Computed values

We ran r2SCAN ΔSCF on an O atom (neighbours Zn at 1.97 Å (which has 4 O), Zn at 2.03 Å (4 O), In at 2.14 Å (5 O), In at 2.19 Å (5 O)) in amorphous In-Ga-Zn-O (In:Ga:Zn = 5:1:3) (undefected host, quenched structure no. 3) (remark: not checked against measurements; a learned potential made the glass) and found that its core-level O 1s binding-energy shift (relative to its element's mean in the defect-free film) is 0.09 eV. When an O atom (in CHO2; bonded to C, and to Al of the surface) of reacted HCOOH (split into CHO2 (on Al) and H (on O)) on clean (0001) face of Al2O3 in the alpha phase (at a coverage of 0.73/nm²) is calculated with PBEsol ΔSCF on r2SCAN+rVV10 geometries (remark: not checked against measurements; other products may be lower), the core-level O 1s binding-energy shift (relative to O bonded to C in gaseous HCOOH) is -1.60 eV. When an O atom (neighbours Ga at 1.85 Å (which has 4 O), Ga at 1.89 Å (4 O), Zn at 1.93 Å (4 O)) in a-InGaZnO4 (undefected host, quenched structure no. 5) is calculated with r2SCAN ΔSCF (remark: not checked against measurements; a learned potential made the glass), the core-level O 1s binding-energy shift (relative to its element's mean in the defect-free film) is 0.67 eV. We ran r2SCAN ΔSCF on HSE06 geometries on an O atom (bonded to 1 H at 1.05 Å and 2 Si at 1.72 Å; bonded to the added H; 4.2 Å into the amorphous SiO2 from the interface) at interstitial H (charge +1; 4.8 Å into the amorphous SiO2 from the interface) in a stack of SiO2/Si(001) (model 3) (remark: atoms' shifts narrowly missed their lab check; one small model of the interface) and found that its core-level O 1s binding-energy shift (relative to the mean line inside the amorphous SiO2 without the defect) is 2.88 eV. We ran PBEsol ΔSCF on r2SCAN+rVV10 geometries on an O atom (bonded to H and C, and to Ga of the surface; donating an H bond to N) of intact adsorbed EtOH on bare GaN(10-10) (coverage 1.01 per nm²) (remark: not checked against measurements; at best metastable, as a reacted form is lower) and found that its core-level O 1s binding-energy shift (relative to O bonded to H and C in gaseous EtOH) is -1.39 eV. When an O atom (neighbours Zn at 1.95 Å (which has 4 O), Zn at 2.07 Å (4 O), In at 2.18 Å (5 O), In at 2.22 Å (5 O)) in amorphous In-Ga-Zn-O (In:Ga:Zn = 3:1:2) (undefected host, quenched structure no. 6) is calculated with LAK ΔSCF on r2SCAN geometries (remark: not checked against measurements; a learned potential made the glass), the core-level O 1s binding-energy shift (relative to its element's mean in the defect-free film) is 0.23 eV. We ran r2SCAN ΔSCF on an O atom (bonded to 1 Al at 1.86 Å and 2 Hf at 2.02 to 2.14 Å; bonded to the added Al; 2.1 Å into the amorphous HfO2 from the electrode's outer plane) at Al on Ti's site (0.3 Å outside the electrode's outer plane) in a stack of amorphous HfO2 layer between (001)-oriented TiN electrodes (remark: atoms' shifts narrowly missed their lab check; one small model of the interface; the stack has a lower, rebuilt form) and found that its core-level O 1s binding-energy shift (relative to the same atom without the defect) is 0.41 eV. We ran r2SCAN ΔSCF on r2SCAN+rVV10 geometries on an O atom (in Cl3H2HfO3Zr; bonded to H, Hf and Zr) of the adsorbed product of the step Hf-O-H* + ZrCl4 → Hf-O-ZrCl3* + HCl (earlier: HfCl4 binds at O-H and loses Cl as HCl, then H2O replaces the grafted group's Cl with OH, releasing HCl (three times)) on (101) face of alpha-cristobalite SiO2 carrying 4.9 hydroxyls per square nanometre as single silanols (at a coverage of 0.61/nm²) (remark: not checked against measurements; the product may have lower forms) and found that its core-level O 1s binding-energy shift (relative to O bonded to 2 H in gaseous H2O) is -1.43 eV, its initial-state part of the O 1s shift (relative to O bonded to 2 H in gaseous H2O) is 1.26 eV and its final-state (screening) part of the O 1s shift (relative to O bonded to 2 H in gaseous H2O) is -2.69 eV. When Te on O's site in bixbyite In2O3 (Ia-3) (charge 0, atom: O with 4 In at 2.07 to 2.25 Å, 4.4 Å from the defect) is calculated with PBEsol ΔSCF on r2SCAN geometries (remark: such values missed their lab check), the core-level O 1s binding-energy shift (relative to the perfect crystal) is 0.39 eV. When an O atom (of a hydroxyl; neighbours In at 2.09 Å (which has 5 O), In at 2.19 Å (6 O); H at 0.985 Å; 0.98 Å from the defect) at interstitial H (charge +1; as a hydroxyl; nearest metals In at 2.5 Å, In at 2.7 Å, In at 2.7 Å, In at 2.9 Å and Ga at 2.9 Å) in amorphous In-Ga-Zn-O (In:Ga:Zn = 3:2:1) is calculated with r2SCAN ΔSCF (remark: a learned potential made the glass; without the cell's charged background, about 0.2 eV higher per unit of positive charge), the core-level O 1s binding-energy shift (relative to its element's mean in the defect-free film) is 1.27 eV. When an O atom (neighbours Ga at 1.89 Å (which has 5 O), In at 2.02 Å (6 O), In at 2.19 Å (5 O)) in a-In-Ga-O (cation ratio In:Ga = 1:1) (undefected host, quenched structure no. 1) is calculated with r2SCAN ΔSCF (remark: not checked against measurements; a learned potential made the glass), the core-level O 1s binding-energy shift (relative to its element's mean in the defect-free film) is -0.58 eV. When the O atom (of those within 4 Å) whose 1s level changes most at an O vacancy holding one H (charge +1) in amorphous In-Zn oxide (In:Zn = 5:1) is calculated with LAK ΔSCF on r2SCAN geometries (remark: not checked against measurements; a learned potential made the glass; without the cell's charged background, about 0.2 eV higher per unit of positive charge), the core-level O 1s binding-energy shift (relative to its element's mean in the defect-free film, mean over 6 sites) is 0.26 eV, the core-level O 1s binding-energy shift (relative to its element's mean in the defect-free film, lowest of 6 sites) is -0.21 eV and the core-level O 1s binding-energy shift (relative to its element's mean in the defect-free film, highest of 6 sites) is 0.71 eV.